First-principles data

Hf2PtTe6 [P-3m1]
functional: HSE06+D3(BJ)
volume: 26.6 Å³/atom

CoSi [Pnma, no. 62], -1.2% (001) biaxial strain
functional: MACE-MPA-0 (machine-learned potential)
volume: 11.4 Å³/atom

CoMnLa2Si6 [Amm2, no. 38]
functional: DFT-LDA
volume: 16.5 Å³/atom

CuBaP [P63/mmc, no. 194]
functional: vdW-DF3-opt2
volume: 23.0 Å³/atom